Crystal  Symmetry  System  Theory  Remark  Result
Ti5CP4  C2/m  -  optB88-vdW  -  electronic DOS in a window of about ±0.4 eV centered on the Fermi energy 0.569 states/eV per atom
intermetallic CuAl7  C2/m  neutral copper-site vacancy (V_Cu), calculated in a cell of 32 atoms  DFT (PBEsol)  -  electronic DOS in a window of about ±0.4 eV centered on the Fermi energy 0.380 states/eV per atom
intermetallic TiMoAl6  C2/m  lead replacing molybdenum (Pb_Mo), 1 out of 6  DFT (PBE)  -  electronic DOS in a window of about ±0.4 eV centered on the Fermi energy 0.357 states/eV per atom
In3PSb2  P3m1  -  r2SCAN meta-GGA  -  electronic DOS in a window of about ±0.4 eV centered on the Fermi energy 0.042 states/eV per atom
α-Ti  P63/mmc  neutral oxygen in an interstitial position (O_i), calculated in a cell of 36 atoms  DFT (PBE)  -  electronic DOS in a window of about ±0.4 eV centered on the Fermi energy 1.194 states/eV per atom
tungsten titanium carbide WTi3C4  R-3m  -  DFT (PBEsol)  -  electronic DOS in a window of about ±0.4 eV centered on the Fermi energy 0.280 states/eV per atom
palladium germanide PdGe  P213  -  r2SCAN meta-GGA  doubtful: the average over energy may be far from the value at the Fermi level itself, and can even change the other way  electronic DOS in a window of about ±0.4 eV centered on the Fermi energy 0.345 states/eV per atom
niobium tin sulfide NbSnS4  P2/m  -  DFT (PBE)  -  electronic DOS in a window of about ±0.4 eV centered on the Fermi energy 0.355 states/eV per atom
hafnium tungsten oxide HfWO4  P4/mmm  niobium replacing hafnium (Nb_Hf), 1 out of 4  DFT (PBEsol)  -  electronic DOS in a window of about ±0.4 eV centered on the Fermi energy 0.766 states/eV per atom
Zr5C3Si2  C2/m  As substituting for Si, 1 in 6  r2SCAN meta-GGA  -  electronic DOS in a window of about ±0.4 eV centered on the Fermi energy 0.342 states/eV per atom
intermetallic Fe7Co  Im-3m  nickel replacing cobalt (Ni_Co), 1 out of 4  DFT (PBE)  -  electronic DOS in a window of about ±0.4 eV centered on the Fermi energy 0.773 states/eV per atom; spin polarization P close to the Fermi level -3.44 %; total magnetic moment per cell 75.06 μ_B; maximum spin magnetic moment on a single atom 2.581 μ_B
Be2Si2As3P  Pm  neutral arsenic-site vacancy (V_As) (site 2 of 3), calculated in a cell of 32 atoms  DFT (PBE)  -  electronic DOS in a window of about ±0.4 eV centered on the Fermi energy 0.122 states/eV per atom
B2 ScRu  -  zirconium replacing scandium (Zr_Sc), 12.5% Zr doping  DFT (PBEsol)  doubtful  electronic DOS in a window of about ±0.4 eV centered on the Fermi energy 0.769 states/eV per atom
intermetallic MnCo4Ni3  P-4m2  neutral nickel-site vacancy (V_Ni) (next to 8 Co, 2 Mn and 2 Ni), calculated in a cell of 32 atoms  DFT (PBEsol)  -  electronic DOS in a window of about ±0.4 eV centered on the Fermi energy 1.260 states/eV per atom; spin polarization P close to the Fermi level -29.28 %; total magnetic moment per cell 43.29 μ_B; maximum spin magnetic moment on a single atom 2.771 μ_B
WMoP2I2  Pmc21  -  rev-vdW-DF2  -  electronic DOS in a window of about ±0.4 eV centered on the Fermi energy 0.612 states/eV per atom
tungsten molybdenum nitride W6MoN7  P-6m2  chlorine replacing nitrogen (Cl_N) (site 2 of 4), 4.76% Cl doping  r2SCAN meta-GGA  -  electronic DOS in a window of about ±0.4 eV centered on the Fermi energy 0.483 states/eV per atom
NiSi2  Fm-3m  -  r2SCAN+rVV10  -  electronic DOS in a window of about ±0.4 eV centered on the Fermi energy 0.271 states/eV per atom
titanium sulfide Ti3S4  P63/m  -  DFT (PBE)  -  electronic DOS in a window of about ±0.4 eV centered on the Fermi energy 0.473 states/eV per atom
CsTlBr3  Pm-3m  -  RPBE  -  electronic DOS in a window of about ±0.4 eV centered on the Fermi energy 0.237 states/eV per atom
hafnium zirconium nitride HfZrN2  P-3m1  -  rev-vdW-DF2  -  electronic DOS in a window of about ±0.4 eV centered on the Fermi energy 0.314 states/eV per atom
titanium nickel silicide TiNiSi2  P4/mmm  -  DFT (PBE)  -  electronic DOS in a window of about ±0.4 eV centered on the Fermi energy 0.497 states/eV per atom
intermetallic Ti3Co  Pm-3m  -  r2SCAN meta-GGA  -  electronic DOS in a window of about ±0.4 eV centered on the Fermi energy 1.479 states/eV per atom
Pd2Zn  Pnma  neutral Pd vacancy (site 1 of 2), 24-atom cell  DFT (PBEsol)  -  electronic DOS in a window of about ±0.4 eV centered on the Fermi energy 0.350 states/eV per atom
RuCo3Si4  R3  -  DFT (PBEsol)  doubtful  electronic DOS in a window of about ±0.4 eV centered on the Fermi energy 0.514 states/eV per atom; spin polarization P close to the Fermi level -23.18 %